DFT results

Q: What does HLE17 give for Rh3P2 (C222)?
A: The electronic DOS in a window of about ±0.4 eV centered on the Fermi energy is 0.493 states/eV per atom.

Task: estimate the hybrid DFT (HSE06) result for the point defect W_V (next to 4 Al and 8 V) in V5Al3 (C2/m, no. 12) (on 1 of 20 sublattice sites).
Answer: electronic DOS in a window of about ±0.4 eV centered on the Fermi energy 0.492 states/eV per atom